First-principles data

Formula & Symmetry & System & Functional & Remark & Surface energy γ [J/m²] \\
\hline
Ru2PtNi & Cm, no. 8 & (010) slab, t_film = 5.3 Å & MACE-MPA-0 (machine-learned potential) & - & 2.42 \\
NiAl5 & P2/m, no. 10 & (001) slab, t_film = 19.4 Å & PET-OMat-S (machine-learned potential) & doubtful: the cells may differ in a second way, such as a distortion that only some of them made, so their differences needn't come from the stated change & 0.69 \\
ZnAuGe2 & Pmn21, no. 31 & (100) slab, t_film = 8.0 Å & PBE & - & 0.34 \\
In2AlSb3 & I-4m2 & (100) surface, 9.2 Å film & MACE-MPA-0 (machine-learned potential) & - & 0.42 \\
aluminum nitride & F-43m, no. 216 & (110) slab, t_film = 6.2 Å & PET-OMAD-S (machine-learned potential) & - & 2.34 \\
HfSiC2 & R3m, no. 160 & (11-20) slab, t_film = 8.3 Å & RPBE & doubtful: it includes the strain energy of another functional's geometry & 1.24 \\
PbCdSSe & R3m, no. 160 & (11-20) slab, t_film = 6.3 Å & r2SCAN+rVV10 & - & 0.45 \\
IrCoGeSi & P21 & (100) surface, 4.6 Å film & PBE & - & 1.43 \\